First-principles data

Within HISS, lead on the gallium site (Pb_Ga) in wurtzite gallium nitride (net spin 0 μB at charge +1 and 1 μB at charge 0) (remark: such values missed their lab check) is found to have a vertical optical emission energy, conduction band to defect, charge +1 before capture of 0.09 eV, a vertical excitation energy from the defect level to the CBM, initial charge state 0 of 1.69 eV, a vertical emission energy for radiative hole capture at charge state 0 of 2.37 eV and a vertical photoionisation energy for hole release from charge state +1 of 3.97 eV.

Pd on Al's site in α-Al2O3 (R-3c) (net spin 0 μB at charge +1 and 1 μB at charge 0) was studied in r2SCAN meta-GGA (remark: such energies were too low in their lab check), where its vertical optical emission energy, conduction band to defect, charge +1 before capture equals 3.52 eV, its vertical excitation energy from the defect level to the CBM, initial charge state 0 equals 5.99 eV, its vertical emission energy for radiative hole capture at charge state 0 equals 1.16 eV and its vertical photoionisation energy for hole release from charge state +1 equals 3.63 eV.

A hydrogen interstitial defect neighboring an oxygen interstitial defect (H_i–O_i) in β-silicon nitride (P6_3/m, hexagonal) (net spin 1 μB at charge 0 and 0 μB at charge -1, in a metastable form at charge -1) was studied in r2SCAN meta-GGA (remark: one charge is never the lowest (negative U); such energies were too low in their lab check), where its vertical optical emission energy, conduction band to defect, charge 0 before capture equals 2.84 eV and its vertical photoionisation energy for hole release from charge state 0 equals 2.15 eV.

Within HISS, aluminum on the lanthanum site (Al_La) in hexagonal lanthana (P-3m1, trigonal) (net spin 1 μB at charge +1 and 0 μB at charge 0) (remark: the host also self-traps holes; such values missed their lab check) is found to have a vertical emission energy for radiative hole capture at charge state 0 of 0.10 eV and a vertical photoionisation energy for hole release from charge state +1 of 2.53 eV.

Zirconium on the aluminum site (Zr_Al) in w-aluminum nitride (net spin 1 μB at charge 0 and 2 μB at charge -1) was studied in HISS (remark: such values missed their lab check), where its vertical optical emission energy, conduction band to defect, charge 0 before capture equals 0.06 eV, its vertical excitation energy from the defect level to the CBM, initial charge state -1 equals 1.58 eV, its vertical emission energy for radiative hole capture at charge state -1 equals 5.03 eV and its vertical photoionisation energy for hole release from charge state 0 equals 6.56 eV.

Within DD-r2SCAN, a missing oxygen atom (V_O) in o-hafnia (Pca2_1, orthorhombic) (on the O site with 4 Hf neighbours at a mean 2.18 Å, net spin 0 μB at charge 0 and 1 μB at charge -1) (remark: such values missed their lab check) is found to have a vertical optical emission energy, conduction band to defect, charge 0 before capture of 0.30 eV, a vertical excitation energy from the defect level to the CBM, initial charge state -1 of 2.02 eV, a vertical emission energy for radiative hole capture at charge state -1 of 4.85 eV and a vertical photoionisation energy for hole release from charge state 0 of 6.57 eV.

A hydrogen interstitial defect neighboring a hydrogen interstitial defect (H_i–H_i) in 4H-silicon carbide (P6_3mc, hexagonal) (net spin 1 μB at charge -1 and 0 μB at charge -2) was studied in r2SCAN meta-GGA (remark: one charge is never the lowest (negative U); the pair isn't bound at some charges; such energies were too low in their lab check), where its vertical optical emission energy, conduction band to defect, charge -1 before capture equals 0.77 eV, its vertical excitation energy from the defect level to the CBM, initial charge state -2 equals 1.88 eV, its vertical emission energy for radiative hole capture at charge state -2 equals 0.73 eV and its vertical photoionisation energy for hole release from charge state -1 equals 1.83 eV.

Rhenium on the zirconium site (Re_Zr) in baddeleyite (zirconium dioxide) (net spin 2 μB at charge +1 and 3 μB at charge 0) was studied in DD-r2SCAN (remark: a lower electronic state was found; such values missed their lab check), where its vertical optical emission energy, conduction band to defect, charge +1 before capture equals 1.09 eV and its vertical excitation energy from the defect level to the CBM, initial charge state 0 equals 4.21 eV.